formula & case & method & remark & result \\
\hline
fragmentation of a C6 chain adsorbed on Si-terminated Mo$_3$Si(110) into surface-bound CCCCC and adsorbed atomic carbon & chain-C6: a chain of bare carbon atoms & rev-vdW-DF2 & - & C-C distance in the transition state (breaking bond) 2.11 Å; magnitude of the transition state's imaginary frequency (rigid slab) 240 cm-1; net Bader charge on the adsorbate in the transition state -5.11 e; zero-point correction to the forward barrier -0.06 eV \\
the reaction cyclo[C(CHC)CCCHCH]* → CCHCHC(C)CHC* on Rh(211) & - & rev-vdW-DF2 & - & C-C distance in the transition state (breaking bond) 1.86 Å; magnitude of the transition state's imaginary frequency (rigid slab) 137 cm-1; net Bader charge on the adsorbate in the transition state -0.97 e; zero-point correction to the forward barrier -0.09 eV \\
splitting of CCCHO* into co-products HCO* and C2* on the (111) face of molybdenum & - & rev-vdW-DF2 & - & C-C distance in the transition state (breaking bond) 2.02 Å; magnitude of the transition state's imaginary frequency (rigid slab) 215 cm-1; net Bader charge on the adsorbate in the transition state -2.39 e; zero-point correction to the forward barrier -0.05 eV \\
splitting of CCHCHCCCH$_2$CH$_2$CO* into co-products CCH$_2$CH$_2$CO* and CCHCHC* on the (0001) face of ruthenium & - & rev-vdW-DF2 & - & C-C distance in the transition state (breaking bond) 2.00 Å; magnitude of the transition state's imaginary frequency (rigid slab) 303 cm-1; net Bader charge on the adsorbate in the transition state -1.56 e; zero-point correction to the forward barrier -0.03 eV \\
reaction star-C4* → CCC* + C* on Al-terminated θ-CuAl2(001) & star-C4: three bare carbon atoms around a fourth & rev-vdW-DF2 & the surface itself rearranges & C-C distance in the transition state (breaking bond) 2.06 Å; magnitude of the transition state's imaginary frequency (rigid slab) 339 cm-1; net Bader charge on the adsorbate in the transition state -5.42 e; zero-point correction to the forward barrier -0.05 eV \\
CH$_3$C* → CH$_3$* + C* on Al-terminated Al$_3$Ta(110) & - & rev-vdW-DF2 & - & C-C distance in the transition state (breaking bond) 2.12 Å; magnitude of the transition state's imaginary frequency (rigid slab) 576 cm-1; net Bader charge on the adsorbate in the transition state -2.50 e; zero-point correction to the forward barrier -0.09 eV \\
the reaction CHCHC* → C2H2* + C* on Si-terminated C54-TiSi2(111) & - & rev-vdW-DF2 & the saddle has no imaginary mode on a rigid slab & C-C distance in the transition state (breaking bond) 2.97 Å; net Bader charge on the adsorbate in the transition state -3.59 e; zero-point correction to the forward barrier -0.07 eV \\
the reaction cyclo[CCHCHCHCH]* → CHCHCHCHC* on Co(0001) & - & rev-vdW-DF2 & - & C-C distance in the transition state (breaking bond) 1.86 Å; magnitude of the transition state's imaginary frequency (rigid slab) 365 cm-1; net Bader charge on the adsorbate in the transition state -0.85 e; zero-point correction to the forward barrier -0.04 eV \\